First-principles data

Within HSE06, F on O's site next to interstitial H in monoclinic HfO2 [P21/c] (on the O site with 3 Hf neighbours at a mean 2.08 Å, net spin 0 μB at charge 0 and 1 μB at charge -1) (remark: one charge is never the lowest (negative U); from an extrapolated curve; such barriers missed their lab check, and real ones can be far lower) is found to have a classical capture barrier from the configuration-coordinate curves (electron capture at charge 0) of 0.18 eV and a Marcus capture barrier (electron capture at charge 0) of 0.19 eV.